Crystal	Space group	System	Functional	Remark	Result
MoReS4	Pmmn	sheet, 1-layer slab	PBE+D3(BJ)	-	D(E) averaged from about 0.2 eV below to about 0.2 eV above EF 0.505 states/eV per atom
ordered Ba0.75Sr0.25(110) surface	Fm-3m	3.4 Å thick	rSCAN	doubtful	D(E) averaged from about 0.2 eV below to about 0.2 eV above EF 2.123 states/eV per atom
VTiO4	Cmmm	(100) surface, 13.0 Å film	PBE	-	D(E) averaged from about 0.2 eV below to about 0.2 eV above EF 0.268 states/eV per atom; spin polarisation near the Fermi level 99.00 %; maximum spin magnetic moment on a single atom 0.972 μB
SrAg2Si2(100) surface	I4/mmm	6.5 Å thick	PBEsol	doubtful	D(E) averaged from about 0.2 eV below to about 0.2 eV above EF 0.350 states/eV per atom
NiAs-type CrTe(10-10) surface	-	3.5 Å thick	r²SCAN	-	D(E) averaged from about 0.2 eV below to about 0.2 eV above EF 0.326 states/eV per atom; spin polarisation near the Fermi level 100 %; maximum spin magnetic moment on a single atom 3.942 μB
Li2PtSb	F-43m	-	PBE	-	D(E) averaged from about 0.2 eV below to about 0.2 eV above EF 0.313 states/eV per atom; mean magnitude of the group velocity on the Fermi surface 8.119 10⁵ m/s
HfRu	-	(110) film, around 9 angstroms thick, outermost hafnium swapped out for titanium	PBE+SOC	-	D(E) averaged from about 0.2 eV below to about 0.2 eV above EF 0.737 states/eV per atom
Hf2Ti2CN3	R-3m	(11-20) surface, 6.3 Å film	optB88-vdW	-	D(E) averaged from about 0.2 eV below to about 0.2 eV above EF 0.494 states/eV per atom
IrPtGeSi(010) surface	Pmn2_1	11.0 Å thick	LDA	-	D(E) averaged from about 0.2 eV below to about 0.2 eV above EF 0.559 states/eV per atom
Pd(001) surface	Fd-3m	6.6 Å thick	PBEsol	-	D(E) averaged from about 0.2 eV below to about 0.2 eV above EF 1.715 states/eV per atom
Ga3N2As(100) surface	I-4m2	5.3 Å thick	PBE+D3	-	D(E) averaged from about 0.2 eV below to about 0.2 eV above EF 0.155 states/eV per atom
NiSi2P3	-	(010) film, approximately 11 Å thick, indexed in the ordered unit cell, with As on the outermost P sites	r²SCAN	-	D(E) averaged from about 0.2 eV below to about 0.2 eV above EF 0.387 states/eV per atom
MoP	P-6m2	-	PBEsol	-	D(E) averaged from about 0.2 eV below to about 0.2 eV above EF 0.382 states/eV per atom; mean magnitude of the group velocity on the Fermi surface 6.346 10⁵ m/s
AgAl	R-3m	(11-20) surface, 4.4 Å film	LDA	-	D(E) averaged from about 0.2 eV below to about 0.2 eV above EF 0.629 states/eV per atom
TaSi2	-	(001) film, around 9 angstroms thick, outermost tantalum swapped out for hafnium	LDA (VWN)	-	D(E) averaged from about 0.2 eV below to about 0.2 eV above EF 0.549 states/eV per atom
Sc2ZnAl	Fm-3m	(110) surface, 7.1 Å film	BLYP	-	D(E) averaged from about 0.2 eV below to about 0.2 eV above EF 0.924 states/eV per atom